Calculated properties

Crystal  Space group  Functional  Remark  Enthalpy of mixing ΔH_mix from the Cmmm end members V5Mo and Ti5Mo [meV atom⁻¹]
orthorhombic Mo1 Ti4 V1  #38  r2SCAN+SOC  doubtful: it includes the strain energy of another functional's geometry  70.44